We ran BLYP on orthorhombic CoNiB$_{2}$ [Amm2] and found that its D(E) averaged from about 0.2 eV below to about 0.2 eV above E$_{F}$ is 0.509 states/eV per atom and its mean Fermi velocity ⟨v$_{F}$⟩ is 3.413 10⁵ m/s.

When hexagonal ordered FeS$_{0.5}$Se$_{0.5}$ [P$\bar{6}$m2] is calculated with DFT (LDA), the D(E) averaged from about 0.2 eV below to about 0.2 eV above E$_{F}$ is 0.943 states/eV per atom and the mean Fermi velocity ⟨v$_{F}$⟩ is 2.681 10⁵ m/s.

We ran DFT (LDA) on trigonal Ge$_{2}$SbGaTe$_{5}$ [P3m1] (-4.5% biaxial strain parallel to (0001)) (remark: doubtful) and found that its D(E) averaged from about 0.2 eV below to about 0.2 eV above E$_{F}$ is 0.380 states/eV per atom.

When tetragonal RhPtAl$_{2}$ [P4/mmm] is calculated with DFT (PBE), the D(E) averaged from about 0.2 eV below to about 0.2 eV above E$_{F}$ is 0.399 states/eV per atom and the mean Fermi velocity ⟨v$_{F}$⟩ is 5.921 10⁵ m/s.

When trigonal CuInSn$_{2}$ [P$\bar{3}$m1] is calculated with DFT (PBEsol), the D(E) averaged from about 0.2 eV below to about 0.2 eV above E$_{F}$ is 0.363 states/eV per atom and the mean Fermi velocity ⟨v$_{F}$⟩ is 9.274 10⁵ m/s.

We ran DFT (PBE) on monoclinic WCrP$_{4}$ [Cm] and found that its D(E) averaged from about 0.2 eV below to about 0.2 eV above E$_{F}$ is 0.201 states/eV per atom.

When CdHgTe2 [R-3m] is calculated with DFT (PBEsol), the D(E) averaged from about 0.2 eV below to about 0.2 eV above E$_{F}$ is 0.538 states/eV per atom and the mean Fermi velocity ⟨v$_{F}$⟩ is 6.687 10⁵ m/s.

Experiment gives Au (cubic, Fm-3m) at ambient pressure a melting point of 1064.4 °C. When fcc Au (at 4 gigapascals) is calculated with DFT (PBEsol), the D(E) averaged from about 0.2 eV below to about 0.2 eV above E$_{F}$ is 0.280 states/eV per atom, the mean Fermi velocity ⟨v$_{F}$⟩ is 13.45 10⁵ m/s and the T$_{m}$ is 1301 K.

When Ti3Co3Ge2Si [P-6] (at 4 GPa) is calculated with DFT (PBE), the D(E) averaged from about 0.2 eV below to about 0.2 eV above E$_{F}$ is 0.736 states/eV per atom.

We ran DFT (PBEsol) on cubic K$_{2}$WCl$_{6}$ [Fm$\bar{3}$m] and found that its D(E) averaged from about 0.2 eV below to about 0.2 eV above E$_{F}$ is 0.924 states/eV per atom.

We ran PW91 on ZrHf3N4 [Cmmm] and found that its D(E) averaged from about 0.2 eV below to about 0.2 eV above E$_{F}$ is 0.307 states/eV per atom.

We ran revPBE on orthorhombic ordered PtGe$_{0.5}$Si$_{0.5}$ [Pmn2$_{1}$] (+1% biaxial strain parallel to (010)) and found that its D(E) averaged from about 0.2 eV below to about 0.2 eV above E$_{F}$ is 0.254 states/eV per atom.

When cubic LiNi$_{2}$Sn [Fm$\bar{3}$m] is calculated with TPSS, the D(E) averaged from about 0.2 eV below to about 0.2 eV above E$_{F}$ is 0.631 states/eV per atom and the mean Fermi velocity ⟨v$_{F}$⟩ is 5.249 10⁵ m/s.

When monoclinic TaPtTe$_{4}$ [P2/m] is calculated with r2SCAN+rVV10, the D(E) averaged from about 0.2 eV below to about 0.2 eV above E$_{F}$ is 0.565 states/eV per atom.

When HfTa3C2N2 [P3m1] (-2.4% uniaxial strain along [0001]) is calculated with DFT (PBEsol), the D(E) averaged from about 0.2 eV below to about 0.2 eV above E$_{F}$ is 0.405 states/eV per atom.

When tetragonal YNi$_{2}$B$_{2}$C [I4/mmm] (+2% biaxial strain parallel to (001)) is calculated with DFT (r2SCAN), the D(E) averaged from about 0.2 eV below to about 0.2 eV above E$_{F}$ is 0.419 states/eV per atom.